ZrNbN2 (R-3m) by DFT-r2SCAN -> ratio of the second-largest to the largest principal plasma energy 1, α_sol (flat surface) 17 %, daylight transmittance at a film thickness of 10 nm 37 %, plasmonic FOM (−Re ε/Im ε) at 633 nm 2.47, reflectivity at 633 nm 86 %, polarization contrast in reflectance at 633 nm 5 points
Sc3Sb2Se (Immm) by r²SCAN+rVV10 -> ratio of the second-largest to the largest principal plasma energy 0.99, α_sol (flat surface) 59 %, daylight transmittance at a film thickness of 200 nm 0.00 %, plasmonic FOM (−Re ε/Im ε) at 555 nm 0.00, reflectivity at 555 nm 39 %, polarization contrast in reflectance at 555 nm 1 points
Sc4SiS2 (Cmcm) by DFT-r2SCAN -> ratio of the second-largest to the largest principal plasma energy 0.89, α_sol (flat surface) 52 %, daylight transmittance at a film thickness of 200 nm 0.00 %, plasmonic FOM (−Re ε/Im ε) at 555 nm 0.00, reflectivity at 555 nm 39 %, polarization contrast in reflectance at 555 nm 8 points
La7Ir5 (C2/m) by DFT-r2SCAN -> ratio of the second-largest to the largest principal plasma energy 0.85, α_sol (flat surface) 48 %, daylight transmittance at a film thickness of 10 nm 22 %, plasmonic FOM (−Re ε/Im ε) at 633 nm 0.00, reflectivity at 633 nm 48 %, polarization contrast in reflectance at 633 nm 12 points
In3Se2 (R-3m) by r²SCAN+rVV10 -> ratio of the second-largest to the largest principal plasma energy 1, α_sol (flat surface) 54 %, daylight transmittance at a film thickness of 10 nm 63 %, plasmonic FOM (−Re ε/Im ε) at 633 nm 0.00, reflectivity at 633 nm 14 %, polarization contrast in reflectance at 633 nm 15 points
Sc2Mo (P4/nmm) by r²SCAN+rVV10 -> ratio of the second-largest to the largest principal plasma energy 1, α_sol (flat surface) 42 %, daylight transmittance at a film thickness of 10 nm 26 %, plasmonic FOM (−Re ε/Im ε) at 633 nm 0.01, reflectivity at 633 nm 52 %, polarization contrast in reflectance at 633 nm 6 points
MgPd6Ga (Cmmm) by DFT-r2SCAN -> ratio of the second-largest to the largest principal plasma energy 0.87, α_sol (flat surface) 35 %, daylight transmittance at a film thickness of 10 nm 24 %, plasmonic FOM (−Re ε/Im ε) at 633 nm 0.36, reflectivity at 633 nm 63 %, polarization contrast in reflectance at 633 nm 2 points
Zr10C9 (C2/c) by DFT-r2SCAN -> ratio of the second-largest to the largest principal plasma energy 0.83, α_sol (flat surface) 52 %, daylight transmittance at a film thickness of 200 nm 0.00 %, plasmonic FOM (−Re ε/Im ε) at 555 nm 0.00, reflectivity at 555 nm 43 %, polarization contrast in reflectance at 555 nm 1 points
BaSnSb2 (P2_1/m) by r²SCAN+rVV10 (remark: only rough, in a semimetal) -> ratio of the second-largest to the largest principal plasma energy 0.79
Ti3VC4 (Cmmm) by DFT-r2SCAN -> ratio of the second-largest to the largest principal plasma energy 0.92, α_sol (flat surface) 50 %, daylight transmittance at a film thickness of 200 nm 0.00 %, plasmonic FOM (−Re ε/Im ε) at 555 nm 0.00, reflectivity at 555 nm 50 %, polarization contrast in reflectance at 555 nm 1 points
MgIn8 (I4/mmm) by DFT-r2SCAN -> ratio of the second-largest to the largest principal plasma energy 1, α_sol (flat surface) 10 %, daylight transmittance at a film thickness of 10 nm 15 %, plasmonic FOM (−Re ε/Im ε) at 633 nm 2.77, reflectivity at 633 nm 90 %, polarization contrast in reflectance at 633 nm 1 points
MnPd4Au3 (I4/mmm) by DFT-r2SCAN -> ratio of the second-largest to the largest principal plasma energy 1, α_sol (flat surface) 36 %, daylight transmittance at a film thickness of 10 nm 23 %, plasmonic FOM (−Re ε/Im ε) at 633 nm 0.29, reflectivity at 633 nm 60 %, polarization contrast in reflectance at 633 nm 0 points
W2Si (Fddd) by DFT-r2SCAN -> ratio of the second-largest to the largest principal plasma energy 0.83, α_sol (flat surface) 40 %, daylight transmittance at a film thickness of 10 nm 22 %, plasmonic FOM (−Re ε/Im ε) at 633 nm 0.00, reflectivity at 633 nm 56 %, polarization contrast in reflectance at 633 nm 3 points
SrLa3Te4 (R-3m) by r²SCAN+rVV10 -> ratio of the second-largest to the largest principal plasma energy 1, α_sol (flat surface) 59 %, plasmonic FOM (−Re ε/Im ε) at 300 nm 0.00
HfMoSi (Pnma) by DFT-r2SCAN -> ratio of the second-largest to the largest principal plasma energy 0.95, α_sol (flat surface) 45 %, daylight transmittance at a film thickness of 10 nm 19 %, plasmonic FOM (−Re ε/Im ε) at 633 nm 0.00, reflectivity at 633 nm 51 %, polarization contrast in reflectance at 633 nm 3 points
Sc3CoSi3 (C2/m) by DFT-r2SCAN -> ratio of the second-largest to the largest principal plasma energy 0.74, α_sol (flat surface) 50 %, daylight transmittance at a film thickness of 10 nm 30 %, plasmonic FOM (−Re ε/Im ε) at 633 nm 0.00, reflectivity at 633 nm 43 %, polarization contrast in reflectance at 633 nm 5 points
PrRh6P4 (P-6) by DFT-r2SCAN -> ratio of the second-largest to the largest principal plasma energy 0.61, α_sol (flat surface) 49 %, daylight transmittance at a film thickness of 10 nm 19 %, plasmonic FOM (−Re ε/Im ε) at 633 nm 0.00, reflectivity at 633 nm 49 %, polarization contrast in reflectance at 633 nm 4 points
Sr2Ni (C2/m) by r²SCAN+rVV10 -> ratio of the second-largest to the largest principal plasma energy 0.83, α_sol (flat surface) 44 %, daylight transmittance at a film thickness of 10 nm 45 %, plasmonic FOM (−Re ε/Im ε) at 633 nm 0.36, reflectivity at 633 nm 49 %, polarization contrast in reflectance at 633 nm 7 points
MnCo5Al4 (P4/mmm) by DFT-r2SCAN -> ratio of the second-largest to the largest principal plasma energy 1, α_sol (flat surface) 48 %, daylight transmittance at a film thickness of 10 nm 30 %, plasmonic FOM (−Re ε/Im ε) at 633 nm 0.00, reflectivity at 633 nm 46 %, polarization contrast in reflectance at 633 nm 8 points
ZrSb (Cmcm) by DFT-r2SCAN -> ratio of the second-largest to the largest principal plasma energy 0.94, α_sol (flat surface) 50 %, daylight transmittance at a film thickness of 10 nm 25 %, plasmonic FOM (−Re ε/Im ε) at 633 nm 0.00, reflectivity at 633 nm 48 %, polarization contrast in reflectance at 633 nm 7 points
HfMoTc (Cmcm) by r²SCAN+rVV10 -> ratio of the second-largest to the largest principal plasma energy 0.95, α_sol (flat surface) 36 %, daylight transmittance at a film thickness of 10 nm 14 %, plasmonic FOM (−Re ε/Im ε) at 633 nm 0.04, reflectivity at 633 nm 63 %, polarization contrast in reflectance at 633 nm 2 points
KPd2Pb2 (I4/mmm) by DFT-r2SCAN -> ratio of the second-largest to the largest principal plasma energy 1, α_sol (flat surface) 47 %, daylight transmittance at a film thickness of 10 nm 31 %, plasmonic FOM (−Re ε/Im ε) at 633 nm 0.08, reflectivity at 633 nm 53 %, polarization contrast in reflectance at 633 nm 6 points
Ag3O (P-31m) by DFT-r2SCAN -> ratio of the second-largest to the largest principal plasma energy 0.78, α_sol (flat surface) 60 %, daylight transmittance at a film thickness of 10 nm 35 %, plasmonic FOM (−Re ε/Im ε) at 633 nm 0.00, reflectivity at 633 nm 38 %, polarization contrast in reflectance at 633 nm 3 points
Sc7Ni2Te2 (Imm2) by DFT-r2SCAN -> ratio of the second-largest to the largest principal plasma energy 0.26, α_sol (flat surface) 52 %, daylight transmittance at a film thickness of 10 nm 36 %, plasmonic FOM (−Re ε/Im ε) at 633 nm 0.00, reflectivity at 633 nm 42 %, polarization contrast in reflectance at 633 nm 6 points
Ru3Sn7 (Im-3m) by DFT-r2SCAN -> ratio of the second-largest to the largest principal plasma energy 1, α_sol (flat surface) 49 %, daylight transmittance at a film thickness of 200 nm 0.00 %, plasmonic FOM (−Re ε/Im ε) at 555 nm 0.00, reflectivity at 555 nm 46 %, polarization contrast in reflectance at 555 nm 0 points
MnAu8 (I4/mmm) by r²SCAN+rVV10 -> ratio of the second-largest to the largest principal plasma energy 0.94, α_sol (flat surface) 26 %, daylight transmittance at a film thickness of 10 nm 42 %, plasmonic FOM (−Re ε/Im ε) at 1550 nm 2.48, reflectivity at 1550 nm 93 %, polarization contrast in reflectance at 1550 nm 1 points
ZrTe (P-6m2) by DFT-r2SCAN (remark: only rough, in a semimetal) -> ratio of the second-largest to the largest principal plasma energy 0.79
Li2Cu3 (I4/mmm) by DFT-r2SCAN -> ratio of the second-largest to the largest principal plasma energy 1, α_sol (flat surface) 20 %, plasmonic FOM (−Re ε/Im ε) at 1064 nm 1.92, reflectivity at 1064 nm 88 %, polarization contrast in reflectance at 1064 nm 25 points
Tb2InGe2 (P4/mbm) by DFT-r2SCAN -> ratio of the second-largest to the largest principal plasma energy 0.86, α_sol (flat surface) 45 %, daylight transmittance at a film thickness of 10 nm 21 %, plasmonic FOM (−Re ε/Im ε) at 555 nm 0.00, reflectivity at 555 nm 51 %, polarization contrast in reflectance at 555 nm 4 points
Hf5Al2C3 (R-3m) by DFT-r2SCAN -> ratio of the second-largest to the largest principal plasma energy 1, α_sol (flat surface) 49 %, daylight transmittance at a film thickness of 10 nm 33 %, plasmonic FOM (−Re ε/Im ε) at 633 nm 0.00, reflectivity at 633 nm 50 %, polarization contrast in reflectance at 633 nm 15 points
TiTa2Mo (F-43m) by r²SCAN+rVV10 -> ratio of the second-largest to the largest principal plasma energy 1, α_sol (flat surface) 33 %, daylight transmittance at a film thickness of 10 nm 31 %, plasmonic FOM (−Re ε/Im ε) at 633 nm 0.15, reflectivity at 633 nm 48 %, polarization contrast in reflectance at 633 nm 0 points
Y4BSe3 (R-3m) by DFT-r2SCAN -> ratio of the second-largest to the largest principal plasma energy 1, α_sol (flat surface) 53 %, daylight transmittance at a film thickness of 10 nm 59 %, plasmonic FOM (−Re ε/Im ε) at 633 nm 0.20, reflectivity at 633 nm 40 %, polarization contrast in reflectance at 633 nm 14 points